Computed values

[r2SCAN+rVV10] TlSrVS₄ (P2₁/m): sulfur 3p band centre (filled states only, valence band top at zero) = -1.82 eV
[DFT-r2SCAN] CsRbCN₂ (Cm): energy offset between the first and second valence bands = 0.10 eV
[DFT-r2SCAN] ZrTi₂Ga₄ (I4/mmm): ħω_p = 3.89 eV, Fermi velocity vF (rms) = 3.96 ×10⁵ m/s, λ × ρ0 = 13.5 ×10⁻¹⁶ Ω m², ħω_p,min = 3.22 eV, maximum plasma frequency = 4.96 eV, resistivity–mean free path product along the best axis = 8.88 ×10⁻¹⁶ Ω m²
[DFT-r2SCAN] FeCo₅Ir₆ (P2/m): DOS at EF with SOC = 0.85 per eV per atom, E_coh with spin-orbit coupling = 5.48 eV atom⁻¹
[DFT-r2SCAN] EuAg₂ (Imma): C11 = 89.5 GPa, C12 = 32.0 GPa, C13 = 56.2 GPa, C22 = 67.3 GPa, C23 = 33.2 GPa, C33 = 85.7 GPa
[DFT-r2SCAN] Sc₄AlGe₇ (I-4m2): mean Bader charge on scandium atoms = 1.49 e, mean Bader charge on aluminum atoms = 0.69 e, mean Bader charge on germanium atoms = -0.95 e
[DFT-r2SCAN] Na₃BeAlSi₂O₈ (P2₁2₁2): mean Bader charge on sodium atoms = 0.88 e, mean Bader charge on beryllium atoms = 1.77 e, mean Bader charge on aluminum atoms = 2.58 e, mean Bader charge on silicon atoms = 3.32 e, mean Bader charge on oxygen atoms = -1.71 e
[DFT-r2SCAN] Sc₄Ru₃Pd (P4/mmm): atomic volume = 16.6 Å3/atom
[r2SCAN+rVV10] Ra₃V₂S₈ (R-3m): average Bader volume of Ra = 30.2 Å³, average Bader volume of V = 9.5 Å³, average Bader volume of S = 30.3 Å³
[DFT-r2SCAN] KPt₄B₄ (I4/m): ε′(633 nm) = 4.2, ε2 at 633 nm = 13
[DFT-r2SCAN] Ho₂ZrS₅ (Pnma): average Bader volume of Ho = 14.9 Å³, average Bader volume of Zr = 12.3 Å³, average Bader volume of S = 23.8 Å³
[DFT-r2SCAN] Ag₂HfSn (P4/mmm): DOS at EF with SOC = 0.36 per eV per atom
[r2SCAN + SOC] low-temperature germanium(IV) sulfide (Fdd2): r2SCAN band gap with spin-orbit coupling = 2.74 eV; vs expt.: GeS2 (amorphous): optical gap = 3.07 eV
[DFT-r2SCAN] Sr₂Rh₃Sn₅ (Ibam): ρ × λ (worst axis) = 37.5 ×10⁻¹⁶ Ω m²
[r2SCAN+U+rVV10] Ag₂CuPdCl₆ (P1): copper electric field gradient (Vzz) = -8.21 ×10²¹ V/m², ηQ(Cu) = 0.19, magnitude of CQ(Cu) = 43.7 MHz, highest-frequency Cu NQR line = 22.0 MHz
[r2SCAN+U shifted to the HSE06 gap] FeScF₆ (R-3): energy at which direct absorption first reaches 1 per micrometre = 5.65 eV, calculated E_onset − Eg = 0.05 eV, energy at which direct absorption first reaches 10 per micrometre = 6.30 eV, α_dir(589 nm) = 0.00 per μm, ideal solar cell efficiency η (thickness L = 0.5 μm, direct absorption) = 0.0 %
[DFT-HSE06] K₄OsO₄ (I4/m): calculated band gap = 2.31 eV
[DFT-r2SCAN] LaYMgZn (P4mm): logarithmic volume derivative of the magnetic moment = 5.41, bulk modulus = 44.0 GPa
[DFT-r2SCAN] γ-erbium disilicate: mean Bader charge on erbium atoms = 2.27 e, mean Bader charge on silicon atoms = 3.33 e, mean Bader charge on oxygen atoms = -1.60 e
[r2SCAN+rVV10] VS₂ (vanadium disulfide) (P6₃mc): modulus of rigidity = 29.9 GPa, Young's modulus E = 74.3 GPa, Poisson's ratio (μ) = 0.24, mass density = 3.62 g/cm3, bulk modulus = 34.2 GPa, universal anisotropy index A^U = 5.5
[DFT-r2SCAN] Sc₂RuGa (P4/mmm): magnitude of CQ(Ru) = 42.2 MHz, highest-frequency Ru NQR line = 12.7 MHz, gallium electric field gradient (Vzz) = 0.34 ×10²¹ V/m², ηQ(Ga) = 0.00, magnitude of CQ(Ga) = 1.40 MHz, highest-frequency Ga NQR line = 0.701 MHz
[DFT-r2SCAN] ScTiRh2 (P4/mmm): ħω_p (intraband, unscreened) = 5.17 eV, unscreened plasma energy (minimum over polarisation directions) = 4.33 eV, ħω of the lowest plasmon = 11.11 eV, solar absorptance of an opaque sample = 44 %, luminous transmittance of a 10 nm thick film = 32 %, spectral width of the hyperbolic regime = 0.00 eV
[r2SCAN+U] TiVF₆ (R-3): 300 K effective density of valence-band states NV = 3e+21 per cm³, VB1–VB2 splitting in the spin channel of the VBM = 0.00 eV
[r2SCAN+rVV10] CaLaAuTe₃ (Cmcm): calcium electric field gradient (Vzz) = -1.24 ×10²¹ V/m², ηQ(Ca) = 0.51, magnitude of CQ(Ca) = 1.22 MHz, highest-frequency Ca NQR line = 0.255 MHz, lanthanum electric field gradient (Vzz) = -2.04 ×10²¹ V/m², ηQ(La) = 0.65